{"compound": "the gas-phase reaction Nb(NEt2)5 → NbH(NEt2)4 + EtN=CHMe", "method": "ωB97M-V//PBE0-D3(BJ)", "remark": "not checked against measurements", "reaction enthalpy ΔH_r at T = 298 K [kJ mol⁻¹]": 108.5, "reaction Gibbs free energy at 298 K and 1 bar [kJ mol⁻¹]": 39, "reaction Gibbs free energy at 500 K and 1 bar [kJ mol⁻¹]": -8, "reaction Gibbs free energy at 700 K and 1 bar [kJ mol⁻¹]": -54}
{"compound": "sinoite (disilicon dinitride oxide)", "system": "B_O", "method": "DD-RSH-CAM", "zero-phonon line (ZPL) for electron capture at q = +1 [eV]": 4.61, "Franck-Condon shift d_FC for capture of an electron by a center of charge +1 [eV]": 1.72, "mean phonon energy ħω for electron capture at q = +1 [meV]": 79, "classical barrier for nonradiative electron capture in the +1 charge state [eV]": 1.20, "vertical emission energy for radiative electron capture by the +1 state [eV]": 2.88, "emission FWHM at 300 K for electron capture in charge state +1 [eV]": 0.91}